formula; space group; functional; band gap of the bands used, in HSE06 with spin-orbit coupling [eV]
tin tungstate; Pnna; r²SCAN's bands fitted to HSE06's (with spin-orbit coupling); 2.05